DFT results

Ti3SnO8 in Cmmm, #65 | r2SCAN | electronic contribution to the dielectric constant 6.09 | lowest optical phonon frequency at Γ -55 cm-1 | wavenumber of the highest vibrational mode at the Brillouin zone center with TO–LO splitting 801 cm-1
HfTaB2 in Amm2, #38 | r²SCAN+rVV10 | net magnetization 0.00 Bohr magnetons per atom